amorphous InGaZnO4 (cooled at 270 K/ps), O atom (bonded to 2 Ga and 1 Zn; 3.04 Å from the defect) at an O vacancy holding one H (charge -1; as H on metal; the missing O was bonded to 2 In and 2 Ga; nearest metals Ga at 1.8 Å, Ga at 2.3 Å, In at 2.5 Å, Zn at 3.4 Å and In at 3.5 Å) | HSE06 on r2SCAN geometries (remark: such values missed their lab check; a learned potential made the glass; the structure isn't a minimum in HSE06; it may ionize in a larger cell; metals trap two of the electrons, and in HSE06 such forms are almost never as stable as charge +1; includes a lasting rearrangement of the glass) | ¹⁷O C_Q: 5.15 MHz